Calculated properties

compound; symmetry; system; method; remark; result
TiSi; #62; chemical (antisite) disorder, S_LRO = 0.75, versus 1 for the ordered crystal and 0 for random site occupancy; GGA-PBEsol; "the lattice partly rebuilt itself on relaxing; a cell changed shape, which a film might not allow"; "density 4.22 g/cm³; volume change from the perfect crystal with as many sites (uncertain by 0.5 points or more) 3.0 %"
Al(N(CH3)2)(CH3) adsorbed on W(110); -; -; optB88-vdW//rev-vdW-DF2; the same calculation in rev-vdW-DF2 missed its lab check; formation energy (against Al(s), CH4(g), NH3(g) and H2(g)) -0.25 eV
(001) face of bare monoclinic HfO2; -; ordered monolayer of the phosphonic acid C12H27O3P (R-PO(OH)2 → RPO3H* + H*, R = dodecyl, H* on a surface anion); r2SCAN+rVV10 on rev-vdW-DF2 geometries; "this kind of calculation missed its lab check; at one density or more, includes a rearrangement of the surface; at one density or more, protons moved, so the layer isn't quite the equation's product"; packing density with the lowest energy per molecule (out of 2.53 and 3.79) 2.53 molecules/nm²
non-polar orthorhombic (Pbcn) Hf0.5Zr0.5O2 with Sn on 6.25% of the cation sites and uncompensated vacancies on 3.12% of the O sites; -; stress-free, one quasi-random Hf15Zr15Sn2O62 cell; r²SCAN; not checked against measurements; energy relative to the polar Pca21 phase 76.9 meV per formula unit
a-In–Ga–Zn–O with cation ratio In:Ga:Zn = 2:1:2; -; "In atom (bonded to 6 O; 2.65 Å from the defect) at an O vacancy holding one H (charge +1; as H on metal; the missing O was bonded to 1 In and 2 Ga; nearest metals Ga at 2.1 Å, Ga at 2.4 Å, In at 2.7 Å, Zn at 3.2 Å and Zn at 3.2 Å)"; LAK on r2SCAN geometries; "such values missed their lab check, which had only other elements; a learned potential made the glass"; quadrupole coupling C_Q of ¹¹⁵In -262 MHz
Ge (Fd-3m) with P on 3.12% of the Ge sites (1.4×10²¹ cm⁻³); -; periodic array of neutral dopants, at the undoped r2SCAN lattice, site symmetry -43m; r²SCAN; not checked against measurements; "mean nearest-neighbor distance of P 2.429 Å; displacement of P from the lattice site 0.00 Å; mean nearest-neighbor distance of the replaced atom in the undoped host 2.458 Å"
free pair of neutral fluorine and aluminum atoms; -; lowest electronic state obtained, classical binary collision, repulsive part of the potential only, energy in the centre-of-mass frame; scalar-relativistic PBE0; not checked against measurements; "momentum-transfer cross section (at 100 eV) 2.11 Å²; momentum-transfer cross section (at 300 eV) 1.10 Å²; momentum-transfer cross section (at 1000 eV) 0.454 Å²; momentum-transfer cross section (at 3000 eV) 0.180 Å²"
polar orthorhombic ZrO2; -; Zr-site Ce, chemical potentials referenced to the elemental phases; r2SCAN with HSE06 band edges; not checked against measurements; "formation energy with Fermi level in mid gap 0.67 eV; most stable charge with Fermi level in mid gap 0.00 e"
fluorinated β-Ga2O3(010), with 11.6 F per nm²; -; "ligand transfer F* + AlCl(CH3)2 → Cl* + AlF(CH3)2, which hands Cl to a top Ga atom (originally bonded to 3 F and 2 O; already with 2 Cl in place of as many F), 1.37 nm² cell"; rev-vdW-DF2//r2SCAN+rVV10; "r2SCAN+rVV10 missed its lab check on barriers; a higher saddle may lie on the way; other bonds change too; the surface is metastable, as it has a lower form"; reverse barrier (from the adsorbed products) 0.33 eV
free pair of neutral tin and tellurium atoms; -; spin treatment: unrestricted, state: lowest found; scalar-relativistic r2SCAN; -; expectation value of S² (2.4 Å apart) 0.00
Zn2SnO4; P4122; Au on Zn's site, on the 4c site with 4 O neighbours at a mean 1.99 Å, with the pure elements as reservoirs; rev-vdW-DF2 with HSE06 band edges; not checked against measurements; "formation energy with Fermi level in mid gap 5.04 eV; most stable charge with Fermi level in mid gap 0.00 e"
Rh2Si; #62; Rh lattice sites left vacant at random, 6.2 defects per 100 lattice sites, i.e. 9% of the Rh sublattice; GGA-PBEsol; the perfect host distorts too; "shortest distance from Si to the nearest Si 3.14 Å; shortest distance from Si to the nearest Rh 2.27 Å; shortest distance from Rh to the nearest Rh 2.62 Å"
sapphire (Al2O3); -; Al-site Ca, spin-polarized, total moment 3 μB at charge state +2 and 2 μB at charge state +1; r²SCAN; "the spin is unsure; one charge would lose its carrier to a band; such barriers missed their lab check, and real ones can be far lower"; classical capture barrier from the configuration-coordinate curves (hole capture at charge +1) 0.31 eV
In adatom on free-standing N-doped monovacancy graphene, with the 3 atoms around the C vacancy replaced by N; -; -; r2SCAN+rVV10; this method missed its lab check; "binding energy (at its deepest site, against the free atom, positive if bound) 3.96 eV; energy relative to the free atom (at the transition state for passing through) 1.17 eV; energy relative to bulk In (at its deepest site) -1.32 eV; energy relative to bulk In (at the transition state for passing through) 3.81 eV; energy relative to an adatom on the pristine sheet (at its deepest site) -3.02 eV; energy relative to an adatom on the pristine sheet (at the transition state for passing through) 2.11 eV"
adsorbed SF4 on amorphous SiO2 at an OH coverage of 4.1 groups per nm²; -; adsorbed without dissociation, 0.69/nm²; r2SCAN+rVV10; "one small patch, and a learned potential made the glass; the surface is metastable, as it has a lower form"; "shortest hydrogen bond (O-H···F, from the surface's H to the acceptor) 1.79 Å; largest change in S-F bond length on adsorption 0.085 Å"
amorphous In-Ga oxide (In:Ga = 1:1); -; "In atom (bonded to 5 O and 1 H; to 6 O without the defect; 2.13 Å from the defect) at an O vacancy holding one H (charge +1; as H on metal; the missing O was bonded to 4 In; nearest metals In at 2.2 Å, In at 2.3 Å, In at 2.4 Å, In at 2.5 Å and In at 3.7 Å)"; LAK on r2SCAN geometries; "such values missed their lab check, which had only other elements; a learned potential made the glass"; quadrupole coupling C_Q of ¹¹⁵In -270 MHz
pre-reactive complex for the oxidative addition reaction MoCl4 + H2O → MoH(OH)Cl4 in the gas phase; -; multiplicity = 3; r2SCAN-D4//ωB97X-D3(BJ); not checked against measurements; enthalpy at 298 K relative to the separated reactants -60.6 kJ/mol
the gas-phase dissociative electron attachment e⁻ + AlPhCl2 → AlCl2 + Ph⁻; -; -; ωB97M-V//ωB97X-D3(BJ); not checked against measurements; thermochemical threshold energy at 0 K 2.99 eV
carbon substituted for silicon near the interface of SiO2 with the (1-100) face of 4H-SiC; -; 2.8 Å into the 4H-SiC from interface 1, at a site bonded to 4 C, Fermi level at the VBM of 4H-SiC, against graphite and Si; HSE; "one site in one model; not checked against measurements"; "formation energy (charge 0) 4.15 eV; formation energy (charge -1) 7.64 eV"
SiCl4 adsorbed on hydroxylated rutile SnO2(110), with 4.7 terminal OH and 4.7 bridging OH per nm²; -; coverage 0.78 per nm², intact; RPA+rSE@PBEsol//r2SCAN+rVV10; "not checked against measurements; depends on the slab's thickness"; adsorption energy (negative if bound) -0.44 eV
reaction Co(iPr-amd)2* + H* → Co(iPr-amd)* + HiPr-amd* on Si-terminated CoSi2(111); -; HiPr-amd: N,N'-diisopropylacetamidine, iPr-amd: N,N'-diisopropylacetamidinate; r2SCAN+rVV10//rev-vdW-DF2; this method puts whole depositions too far uphill; reaction energy (each species adsorbed separately) -1.84 eV
amorphous Si2N2O with 1.7 NH2, 3.4 OH and 3.4 NH per nm²; -; reaction GeH4 → GeH3* + H* (with the H going to the surface's N or O, opening one of the surface's Si-N bonds), 1.18 nm² cell, gas at 10 Pa; transition-state theory on ωB97M-V//r2SCAN+rVV10; "r2SCAN+rVV10 missed its lab check on sticking probabilities; an unconfirmed saddle; its edge-sharing tetrahedra may be unusually reactive; one patch of a glass that a learned potential made; the slab has a lower form; with estimated vibrations"; log10 of the rate constant of the reaction from the adsorbed state in s⁻¹ (250 °C) -6.3
a-InGaZnO4 (cooling rate 3 K/ps); -; "Ga atom (neighbours O at 1.78, 1.80 and 1.82 Å; nearest metal Ga at 2.55 Å; 1.87 Å from the defect) at an O vacancy (charge +1; the missing O was bonded to 3 Ga; nearest metals Ga at 1.9 Å, Ga at 1.9 Å, Ga at 2.2 Å, Ga at 2.9 Å and Zn at 3.4 Å)"; LAK on r2SCAN geometries; "a learned potential made the glass; this form is never the stable one in HSE06"; "net s spin on the atom (in its PAW sphere) 0.014 electrons; net p spin on the atom (in its PAW sphere) 0.060 electrons; net d spin on the atom (in its PAW sphere) 0.028 electrons"
H-terminated Si(100)-(2×1) (one H per dimer atom); -; etch step (*Si)2(*SiH)SiBr + HCl(g) → (*Si)2SiBrCl + *SiH2 (HCl breaking the Si-Si dimer bond), 1.18 nm² surface cell; r2SCAN+rVV10; its k-points omit Γ, so the gap may be too wide; "highest occupied level of the slab (before the step, relative to vacuum) -5.45 eV; lowest unoccupied level of the slab (before the step, relative to vacuum) -3.78 eV; highest occupied level of the slab (after the step, with any gaseous product gone, relative to vacuum) -5.43 eV; lowest unoccupied level of the slab (after the step, with any gaseous product gone, relative to vacuum) -3.70 eV"